Computed values

monoclinic InGaZnO4 in P2/m, monoclinic, N interstitial, Ga and Zn ordered in rows, charge 0, spin 1/2, about Cs symmetry, nucleus: O with 2 Ga at 1.94 to 2.00 Å and 2 Zn at 1.96 Å, 2.59 Å from the atom with the most spin | r2SCAN on HSE06 geometries (remark: in a test radical the isotropic part was over 25% off the all-electron value) | isotropic ¹⁷O hyperfine coupling a: 3.95 MHz | axial ¹⁷O hyperfine coupling b (A∥ = a + 2b): -1.31 MHz
bare Si(100), with buckled dimers (p(2×2)), Cl atom (bonded to Si of the surface) of the adsorbed product of the step SiCl3* → SiCl2* + Cl* (earlier: Si2Cl6 dissociates at its bond to SiCl3; SiCl3 = trichlorosilyl), coverage 0.85 per nm² | HSE06 ΔSCF on r2SCAN+rVV10 geometries (remark: its lab check passed, but had no case like this; the product may have lower forms) | core-level Cl 2p3/2 binding energy (from the vacuum level of the adsorbate-free surface, calibrated to one measured line): 203.93 eV
H3O⁺-mediated Ta–O bond hydrolysis in TaO(OH)2–OTaO(OH)2 (Ta2O5 cluster model) in aqueous solution, 4 extra explicit H2O, [etchant] = 1 M, hydrolysis pathway | PBE0-D3(BJ)/SMD//B3LYP-D4 (remark: this method missed its lab check; includes the metal's uptake of water; the metal may hold too few waters; forms with a further bridge, which can be much lower, were left out) | Gibbs energy of the reactant complex relative to the separated reactants (25 °C): -87.9 kJ/mol | Gibbs energy of the transition state relative to the separated reactants (Ta-O breaks, 25 °C): -29.4 kJ/mol | Gibbs energy of the product complex relative to the separated reactants (25 °C): -49.8 kJ/mol
amorphous Ga-Zn mixed oxide with a molar Ga-to-Zn ratio of 1:1, O atom (neighbours Ga at 1.83 Å (which has 4 O), Ga at 1.84 Å (4 O), Zn at 1.97 Å (3 O); 3.55 Å from the defect) at an O vacancy with one H 2.8 Å away (charge -1; as H on metal; the missing O was bonded to 2 Ga and 1 Zn; the metals nearest to the vacant site are Ga at 1.5 Å, Zn at 1.9 Å, Ga at 2.1 Å, Zn at 3.3 Å and Ga at 3.4 Å) | LAK on r2SCAN geometries (remark: such values missed their lab check; a learned potential made the glass; metals trap two of the electrons) | quadrupole coupling C_Q of ¹⁷O: 4.60 MHz | field-gradient asymmetry η: 0.65
reaction ScCp3* → ScCp2* + (Cp)* on Al/Sc-terminated Al3Sc(111) precovered with 2.5 (Cp) per nm², surface cell area 2.03 nm² | harmonic transition-state theory on RPBE//rev-vdW-DF2 (remark: the surface itself rearranges; an adsorbed state may be short-lived; only an estimate, as no saddle converged; may be too fast, as any rise to the separated fragments isn't counted; the reactant is unbound in this method, so this means little) | log10 of the forward rate constant in s⁻¹ (200 °C): 3.7 | log10 of the forward rate constant in s⁻¹ (300 °C): 5.4 | log10 of the forward rate constant in s⁻¹ (400 °C): 6.6
interstitial C near the interface of SiO2 on the polar faces of 4H-SiC, 6.1 Å into 4H-SiC from interface 2, C face (000-1) of 4H-SiC against SiO2, bonded to 1 C + 2 Si at charge +2 and to 4 Si at charge -2 | HSE06 (remark: one site in one model; a lower state of another sort isn't counted; the defect moves or rebonds away from this site; its depth differs with its charge; this method missed its lab check) | transition level above valence band of 4H-SiC (-1/-2): 2.69 eV | transition level below conduction band of 4H-SiC (-1/-2): 0.44 eV
gas-phase dissociation InF3(OMe2) → InF2(OMe2) + F | CCSD(T)//ωB97X-D3(BJ) (remark: not checked against measurements) | bond dissociation energy at 0 K: 4.81 eV
gas-phase ligand exchange NbCp(CO)4 + AlCl3 → NbCl(CO)4 + AlCpCl2 | ωB97X-D3(BJ) | reaction entropy at 298 K and 1 bar: 19.0 J/(mol K) | zero-point contribution to the reaction enthalpy: -1.3 kJ/mol
AlAs, Cu interstitial, q = +1 | r2SCAN + T-matrix (remark: not checked against measurements; the defect's scattering is probably a little low; a charged defect's resonance can depend on the cell's size) | lowest resonant phonon-scattering frequency (sharp or broad, from the scattering phase shifts): 1.7 THz
reconstructed amorphous Al2O3 with F, one impact of a neutral 25 eV Ar atom, incidence: normal, impact parameters: 0.41 Å (Al, 1.6 Å deep) and 1.94 Å (O, 0.8 Å deep), slab temperature: 0 K, depth origin: topmost host atom, positive downward | r2SCAN molecular dynamics (remark: one trajectory, not a mean; a learned potential made the glass) | kinetic energy of the projectile (at 55.7 fs): 1.36 eV | kinetic energy of the projectile (at 80.2 fs): 1.45 eV | kinetic energy of the projectile (at 103.1 fs): 1.48 eV | kinetic energy of the projectile (at 126.6 fs): 1.52 eV | kinetic energy of the projectile (at 174.5 fs): 1.53 eV | kinetic energy of the projectile (at 198.5 fs): 1.53 eV
Sn/Hf(0001) (single adatom) | PBEsol (remark: the same calculation in r2SCAN+rVV10 missed its lab check on metal adatoms) | adsorption energy from the free atom (negative if bound): -4.390 eV
substitutional Mg on the Mo site in freestanding 2H-MoSe2 monolayer | r2SCAN+rVV10 + SOC (remark: such values missed their lab check) | transition level above valence band (+1/0): -0.13 eV | transition level below conduction band (+1/0): 1.59 eV | transition level relative to the vacuum level (+1/0): -5.61 eV | transition level above valence band (0/-1): 0.61 eV | transition level below conduction band (0/-1): 0.85 eV | transition level relative to the vacuum level (0/-1): -4.87 eV
AlH3(N(CH3)3) adsorbed on Al-terminated θ-CuAl2(001) precovered with 2.2 hfac per nm², 1.83 nm² cell, hfac: hexafluoroacetylacetonate | rev-vdW-DF2 (remark: this method missed its lab check on clean surfaces; the surface itself rearranges; the layer rearranges into a lower form than its reference; the layer has a lower arrangement that the search missed; the search may have missed a lower arrangement of the layer; the clean surface's cell may differ in width) | change in adsorption energy from the clean surface (positive if weaker): -0.27 eV
gas-phase ion-pair formation e⁻ + ZnEt2(NH3) → ZnEt(NH3)⁺ + C2H5⁻ + e⁻ | CCSD(T)//ωB97X-D3(BJ) (remark: not checked against measurements) | thermochemical threshold energy at 0 K: 8.10 eV
amorphous Ga-Zn mixed oxide with a molar Ga-to-Zn ratio of 1:5, Zn atom (bonded to 4 O; 3.03 Å from the defect) at interstitial H (charge +1; as a hydroxyl; nearest metals Ga at 2.5 Å, Zn at 2.6 Å, Zn at 2.9 Å, Zn at 2.9 Å and Zn at 3.0 Å) | HSE06 on r2SCAN geometries (remark: such values missed their lab check; a learned potential made the glass) | quadrupole coupling C_Q of ⁶⁷Zn: 24.9 MHz
perovskite CaTiO3:Sr,Zr (1 Sr_Ca + 1 Zr_Ti per 8 f.u.), single quasirandom supercell, lattice fixed at its zero-stress parameters, P1 symmetry, a ≤ b ≤ c in pseudocubic notation, single-domain state at 0 K | r2SCAN+rVV10 with PBEsol's Born charges and ε∞ (remark: this method missed its lab check; the perovskite cell's tilts and polarity may come from its cation order; the cell is polar, so this may be a frozen ferroelectric's response; r2SCAN+rVV10 overestimates undoped CaTiO3's permittivity) | lowest principal static permittivity: 95.9 | middle principal static permittivity: 162 | highest principal static permittivity: 192